Within PBEsol+D3, Ba<sub>2</sub>MgF<sub>6</sub> [I4/mmm] is found to have a Voigt–Reuss–Hill shear modulus of 39.24 GPa, a Hill-averaged Young's modulus of 99.19 GPa, a c<sub>11</sub> of 143.3 GPa, a c<sub>12</sub> of 35.75 GPa and a c<sub>13</sub> of 47.92 GPa.